Computed values

formula; symmetry; method; result
monoclinic Cl6MgNi2; #12; rVV10; lowest optical phonon at the zone centre (negative if imaginary) 83.78 cm⁻¹
hexagonal HfSb; #194; PET-OMat-S (machine-learned potential); volume 25 Å³ per atom
tetragonal Ge2Pt2Y; #139; r2SCAN+rVV10; formation energy -0.9 eV per atom
orthorhombic Br2ClTi; #38; rev-vdW-DF2; volume 26 Å³ per atom